Calculated properties

r2SCAN predicts that NiPtSc<sub>2</sub> [No. 123] has a mean Bader basin volume (Sc) of 10.5 Å³, a mean Bader basin volume (Ni) of 20.6 Å³ and a mean Bader basin volume (Pt) of 25.2 Å³.
r²SCAN+U gives NaLi3NiTeO6 [C2] a mean Bader basin volume (Na) of 6.8 Å³, a mean Bader basin volume (Li) of 3.2 Å³, a mean Bader basin volume (Ni) of 9.1 Å³, a mean Bader basin volume (Te) of 8.5 Å³ and a mean Bader basin volume (O) of 14.0 Å³.
r2SCAN predicts that Au<sub>4</sub>HfTi [No. 123] has a mean Bader basin volume (Hf) of 12.8 Å³, a mean Bader basin volume (Ti) of 10.4 Å³ and a mean Bader basin volume (Au) of 20.7 Å³.
r2SCAN gives Ga<sub>2</sub>La<sub>3</sub>Ru<sub>2</sub> [No. 11] a mean Bader basin volume (La) of 23.9 Å³, a mean Bader basin volume (Ru) of 23.7 Å³ and a mean Bader basin volume (Ga) of 22.7 Å³.
r²SCAN+rVV10 gives Ba2GaTiSe5 [Cmc21] a mean Bader basin volume (Ba) of 26.3 Å³, a mean Bader basin volume (Ga) of 14.5 Å³, a mean Bader basin volume (Ti) of 11.5 Å³ and a mean Bader basin volume (Se) of 33.5 Å³.
r2SCAN gives AuBa<sub>8</sub>Pt<sub>2</sub>Rh [No. 10] a mean Bader basin volume (Ba) of 41.7 Å³, a mean Bader basin volume (Rh) of 47.8 Å³, a mean Bader basin volume (Pt) of 48.3 Å³ and a mean Bader basin volume (Au) of 52.1 Å³.
r²SCAN+rVV10 predicts that CeGdSe4S2 [Amm2] has a mean Bader basin volume (Ce) of 18.2 Å³, a mean Bader basin volume (Gd) of 16.1 Å³, a mean Bader basin volume (Se) of 24.4 Å³ and a mean Bader basin volume (S) of 24.6 Å³.
r²SCAN+rVV10 gives C<sub>7</sub>H<sub>7</sub>NO<sub>6</sub>Sr [No. 2] a mean Bader basin volume (Sr) of 16.8 Å³, a mean Bader basin volume (C) of 8.7 Å³, a mean Bader basin volume (O) of 16.9 Å³, a mean Bader basin volume (N) of 15.7 Å³ and a mean Bader basin volume (H) of 3.3 Å³.